First-principles data

Task: estimate the PET-OMat-S (machine-learned potential) result for ordered AlP0.5As0.5 (R3m).
Answer: compression modulus 74 GPa

Task: estimate the GGA-PBE result for BrCs2PRb2 (R-3m) (on the lattice of Rb2Cs2PCl).
Answer: compression modulus 10 GPa

Task: estimate the Stillinger-Weber (force field) result for Cd3SSe2 (I-4m2).
Answer: compression modulus 56 GPa

Q: What does PET-OMat-S (machine-learned potential) give for Mn5Co4Pt (P4/mmm)?
A: The compression modulus is 198 GPa.

Task: estimate the PBE+D3(BJ) result for ReSSe (P63mc).
Answer: compression modulus 56 GPa

Q: What does SevenNet-0 (machine-learned potential) give for CuRuZn4 (P6/mmm)?
A: The compression modulus is 115 GPa.

Q: What does GGA-PBE give for InS2ScTe (Imm2)?
A: The compression modulus is 12 GPa.

Q: What does GGA-PBEsol give for TaVW2 (Pmmm)?
A: The compression modulus is 268 GPa.

Task: estimate the PET-OMAD-S (machine-learned potential) result for B2 AuMg (Pm-3m).
Answer: compression modulus 86 GPa

Q: What does GGA-PBEsol give for Co3Nb (Pm-3m) (on the lattice of NbZn3)?
A: The compression modulus is 71 GPa.

Task: estimate the MACE-MPA-0 (machine-learned potential) result for CoGe4Ni2Pd (Pm).
Answer: compression modulus 126 GPa

Task: estimate the MACE-MPA-0 (machine-learned potential) result for Mg3CoF8 (Cmmm).
Answer: compression modulus 90 GPa